Computed values

Crystal  Symmetry  Theory  Cell volume per atom [Å3/atom]
CsCa2V3O10  P4/mmm  r2SCAN meta-GGA  12.6